Simulation summary

formula & space group & system & functional & remark & result \\
\hline
amorphous indium zinc oxide with an atomic In:Zn ratio of 5:1 & - & O atom (bonded to 3 In; 2.74 Å from the defect) at interstitial H (charge -1; as H on metal; nearest metals In at 1.8 Å, In at 2.1 Å, In at 2.8 Å, In at 3.1 Å and In at 3.2 Å) & DFT (r2SCAN) & such values missed their lab check; a learned potential made the glass; usually not the lowest form at this charge & ¹⁷O quadrupolar coupling constant C_Q 5.88 MHz; quadrupolar asymmetry 0.63 \\
gas-phase reaction RuF5 + HCOOH → Ru(HCOO)F4 + HF & - & - & ωB97X-D3(BJ) & - & newly formed Ru–O bond distance in product 1 2.05 angstrom; MBO of the newly formed Ru–O bond in product 1 1.21; Hirshfeld charge q(Ru) in the first product 0.95 e; d(H–F) of the new bond in the second product 0.93 angstrom; Mayer's bond order for the new hydrogen-fluorine bond in the second-listed product 0.97 \\
reaction Ni(tmeda)Cl2(g) + 8/3 SiH3CH3(g) → NiSi2(s) + tmeda(g) + 2/3 SiHCl3(g) + 4/3 C2H4(g) + 5 H2(g) & - & tmeda: tetramethylethylenediamine & ωB97M(2) with measured sublimation enthalpies and rev-vdW-DF2's formation energy of the solid & the same calculation in ωB97M-V missed its lab check & ΔH(298 K) of reaction 0.85 eV \\
zincblende cadmium(II) telluride & - & $\mathrm{H_{i}}$–$\mathrm{V_{Cd}}$, q = -1, C3v & DFT (r2SCAN) & - & H-Te bond distance at the defect in the 64-site cell with one k-point 1.665 angstrom; net spin magnetic moment 0 μB \\
P63mc phase of AlN incorporating 3.0×10²¹ Se atoms per cm³ in place of 6.25% of its N atoms & - & periodically doped with neutral impurities, r2SCAN cell parameters from before doping, excluding SOC & LAK on r2SCAN geometries & not checked against measurements; the structure may be peculiar to so small a cell & calculated average energy above E$_v$ of the dopant-induced gap band in the minority-spin channel 0.19 eV; calculated lower edge of the minority-spin impurity band in the gap relative to the VBM -0.26 eV; calculated E$_{top}$ − E$_{VBM}$ of the minority-spin in-gap impurity band 0.55 eV; minority-spin (↓) in-gap IB filling 100 %; in-gap IB weight on Se (minority spin, ↓) 34 %; in-gap IB weight on the NN atoms of Se (minority spin, ↓) 11 % \\
Ir(100) surface carrying 13.6 adsorbed oxygen atoms per nm², with no termination before adsorption & - & 1.18 nm^2 surface supercell & r2SCAN+rVV10 & this method missed its lab check on level shifts & surface work function 7.57 eV; work function change upon surface modification 1.83 eV \\
thermal ALD of ScSi on Sc/Si-terminated ScSi(010) (axes c < a < b) from ScCp3, then Si2Cl6, then H2 & - & doses: 10 Pa for 2 s then 100 Pa for 10 s then 100 Pa for 10 s, with 5 s purges & a mean-field microkinetic model on r2SCAN+rVV10//rev-vdW-DF2 (worse than guessing on published processes) & this model missed its lab check; the model has no silicide that is richer in Si; the precursor already loosens a ligand as it lands; the model has no sink for the precursor's carbon, so any that stays limits growth; some by-products' volatility is assumed; no growth of ScSi, with solid ScCl3 favoured; that may be false, as this functional puts deposition too far uphill & net per-cycle Sc growth at 100 °C 0.00 atoms/nm² \\
molybdenum (Mo) & Im$\bar{3}$m & interstitial H paired with Ru substituting for Mo, 108-site cell, d$_{pair}$ = 1.75 Å, 2 host neighbors in common, CN(H–Mo) = 3 & DFT (r2SCAN) & - & excess relaxation volume of the pair over the two separated defects combined 0.1 Å^3; maximum host-atom displacement 0.10 angstrom; QTAIM atomic charge q(Ru) -0.74 e; shortest Ru-Mo interatomic distance 2.61 angstrom; displacement of Ru from the ideal lattice site 0.30 angstrom; QTAIM atomic charge q(H) -0.42 e \\
Si-C bond breaking by NH$_2$O⁻ in the water-solvated Si(OSiH$_3$)$_2$(OH)-CH$_3$ cluster model of a low-permittivity organosilicate & - & with 3 extra explicit solvent waters and 1 molar etchant, a second alternative (associative) to the lowest-lying pathway found & LC-ωPBE-D3(BJ)/SMD//B3LYP-D4 & this method missed its lab check & overall free-energy barrier ΔG‡ (25 °C, largest climb from the reactants or any earlier minimum) 161.1 kJ mol⁻¹ \\
single Zn adatom at a close-packed step of fcc Co(100) & - & - & r2SCAN+rVV10 & - & energy change for attachment to the step from the lower terrace, relative to the terrace site -0.611 eV \\
H_i in a-In-W-O (In:W = 5:1) & - & N = 165 atoms, sample 2 & HISS & a learned potential made the glass; the activation energy is too high, to judge by measurements on In-Ga-Zn oxides & long-range diffusion barrier relative to the most stable site, q = +1 1.66 eV \\
6-layer stack of BN in Ab Ca Bc Ca Ab Bc stacking & - & atomic planes listed from the bottom, A/B/C for anions and a/b/c for cations & DFT (LDA) & not checked against measurements & E$_{VBM}$ − E$_{vac}$ (top side) -5.739 eV; conduction band minimum relative to the top vacuum level -1.805 eV \\
gaseous SiCl(OEt) & - & name: chloro(ethoxo)silicon & binary-encounter-Bethe (BEB) theory on Hartree-Fock orbitals with an ωB97M-V threshold & this method missed its lab check & peak total electron-impact ionisation cross-section 12.6 Å² \\
2H-MoTe2 (P63/mmc) with Tc on 4.17% of the Mo sites (5.4×10²⁰ cm⁻³) & - & bulk layered crystal, periodic array of neutral dopants, at the undoped r2SCAN+rVV10 lattice, site symmetry mm2, no spin-orbit coupling & TASK on r2SCAN+rVV10 geometries & not checked against measurements; another form is close in energy, and other methods may prefer it; one dopant per cell can't show mixed charge states & host-band free-carrier count per dopant 0.00 \\
Ni substituting for Si at the coincidence interface of C54 TiSi2(001) with Si-terminated 3C-SiC(111) & - & one solute atom per 0.59 nm², matched at 3:7 surface cells, rotated by 10.7°, SiC strained by 1.6% and 1%, with a the shortest axis and c the longest & DFT (PBEsol) & the same calculation in r2SCAN missed its lab check; an idealized interface, with no sites tried inside the SiC & Rice-Wang change in work of separation per solute atom, solute on the TiSi$_2$ fracture surface (negative if embrittling) 0.22 eV \\
missing sulfur atom with 2 added fluorine atoms near the monolayer-MoS$_2$/amorphous-HfO$_2$ interface & - & located in the single layer of MoS$_2$, 1.5 Å off interface #1 & HISS & one site in one model; a metastable level in HSE06; the defect moves or rebonds away from this site; includes a wider rearrangement of the stack; involves a charge at which the stack's own anions bond to each other; the same calculation in HSE06 missed its lab check & E(+2/+1) − E$_v$, 1L-MoS$_2$ 1.35 eV \\